{"formula": "monoclinic BaBiO₃", "sg": "C2/m, No. 12", "xc": "vdW-DF2", "formation energy [eV per atom]": -2.16}
{"formula": "As₂Co₂H₂O₁₀Pb", "sg": "C2/m, No. 12", "xc": "DFT (LDA)", "formation energy [eV per atom]": -1.35}